r2SCAN gives Sc on In's site in bixbyite In2O3 (Ia-3) (C2-symmetric In site, charge +2) a Sc displacement from the ideal lattice site of 0.22 Å.